First-principles data

We ran r2SCANh on chalcopyrite-type BeSiP$_{2}$ and found that its enthalpy of formation is -0.47 eV/atom.
When LiTaF$_{6}$ [No. 225] is calculated with hybrid DFT (HSE06), the enthalpy of formation is -3.39 eV/atom.